Computed values

## reduced-density amorphous InGaZnO₄ (ρ = 5.53 g cm⁻³), Ga atom (neighbours O at 1.84, 1.86, 1.87 and 1.89 Å; nearest metal Zn at 3.05 Å), defect-free, quenched sample 6
LAK ΔSCF on r²SCAN geometries results
remark: not checked against measurements; a learned potential made the glass
core-electron binding energy shift ΔCEBE of Ga 2p from the Ga mean in the defect-free film: 0.21 eV

## amorphous SiO₂ with 4.1 OH/nm², reaction O-[C4H12NSi]* + HfCp2Me2 → O-Hf(C5H5)2Me* + [C4H12NSi]Me (HfCp2Me2 = bis(cyclopentadienyl)dimethylhafnium) at a full inhibitor layer of bis(dimethylamino)dimethylsilane (bound by SiMe2(NMe2)2 + H* → SiC4H12N* + C2H7N; 2.1 per nm²), less one molecule per cell,, 1.45 nm² cell
rev-vdW-DF2//r²SCAN+rVV10 results
remark: not checked against measurements; one patch of a glass that a learned potential made; the reference layer relaxed to a lower form; the slab has a lower form
reaction energy before product desorption, relative to the separated reactants: -0.25 eV
reaction energy between isolated reactants and isolated products: -0.29 eV